Ag2AlGaS4 in P3m1, #156, 2 + 2 superlattice by PBEsol => hole mass (harmonic mean over directions) 0.673 m_e